Simulation summary

Calculations on a neutral Se vacancy (next to 1 Sn and 2 Ta) in TaSn2S4Se2 (No. 1) (supercell size: 36 atoms, reference: pure elements) with HSE06+D3(BJ) (remark: doubtful: it includes the strain energy of another functional's geometry) yield an E_form of 1.91 eV.
With SevenNet-0 (machine-learned potential), we obtain for a neutral O vacancy in Rb2K2OBr2 (No. 139) (supercell size: 35 atoms, reference: pure elements) an E_form of 2.49 eV.
With PET-MAD-S 1.6 (machine-learned potential), we obtain for a neutral Nb vacancy (site 1 of 4) in Nb7Mo (No. 123) (32-atom supercell, Mo-rich conditions) an E_form of 2.66 eV.
Calculations on a neutral Se vacancy (site 6 of 8) in Hf2ZrTiSe8 (No. 1) (supercell size: 24 atoms, reference: pure elements) with rVV10 (remark: doubtful: it relaxed to a cell whose proportions differ from the given one's by over 8%) yield an E_form of 2.80 eV.
With DFT-HSE06, we obtain for a neutral Fe vacancy (site 1 of 5) in MnFe8Pt2Pd (Pm) (24-atom cell, from the pure elements) (remark: not the ground state; doubtful: it includes the strain energy of another functional's geometry) an E_form of 1.07 eV.
Calculations on a neutral Cu vacancy in Cu4Hf3Sn4 (No. 121) (supercell size: 33 atoms, reference: pure elements) with DFT-HSE06 (remark: doubtful: it includes the strain energy of another functional's geometry) yield an E_form of 1.35 eV.
With SCAN+rVV10, we obtain for a neutral Hf vacancy (site 1 of 3) in Hf3VC2As2 (P3m1) (32-atom cell, from the pure elements) (remark: doubtful: it includes the strain energy of another functional's geometry) an E_form of 5.29 eV.
With DFT-PBEsol, we obtain for a neutral Mg vacancy (site 1 of 2) in Mg3Hf2TaN6 (No. 12) (supercell size: 36 atoms, reference: pure elements) an E_form of 2.03 eV.
With MACE-MPA-0 (machine-learned potential), we obtain for a neutral Zn vacancy (next to 2 Co and 8 Zn) in MgCoZn11 (No. 2) (supercell size: 26 atoms, reference: pure elements) an E_form of 0.61 eV.
Calculations on a neutral Al vacancy (site 4 of 7) in Hf5Al11 (No. 99) (32-atom supercell, Hf-rich conditions) with vdW-DF3-opt1 (remark: doubtful: it includes the strain energy of another functional's geometry) yield an E_form of 1.20 eV.
Calculations on a neutral O vacancy (site 9 of 10) in TaNb3O10 (No. 1) (supercell size: 28 atoms, reference: pure elements) with r2SCAN+D3(BJ) (remark: doubtful: it includes the strain energy of another functional's geometry) yield an E_form of 5.88 eV.
Calculations on the neutral Ba self-interstitial in BaAlGeF (No. 129) (supercell size: 32 atoms, reference: pure elements) with DFT-r2SCAN (remark: doubtful) yield an E_form of 3.31 eV.
Calculations on a neutral In-on-Sb antisite defect in Au4InSb (No. 13) (supercell size: 24 atoms, reference: pure elements) with DFT (LDA) (remark: doubtful: it includes the strain energy of another functional's geometry) yield an E_form of -0.53 eV.
Calculations on a neutral Sb-on-Ca antisite defect in CaScSb (No. 139) (supercell size: 30 atoms, reference: pure elements) with vdW-DF3-opt2 (remark: doubtful: it includes the strain energy of another functional's geometry) yield an E_form of 1.20 eV.
Calculations on a neutral Ga vacancy (site 5 of 5) in Ga5Al2P7 (R3m) (42-atom cell, from the pure elements) with optB88-vdW (remark: doubtful: it includes the strain energy of another functional's geometry) yield an E_form of 3.85 eV.
Calculations on a neutral Ta vacancy in TaFeB4 (P6/mmm) (24-atom cell, from the pure elements) with DFT-r2SCAN (remark: doubtful: it includes the strain energy of another functional's geometry) yield an E_form of 2.80 eV.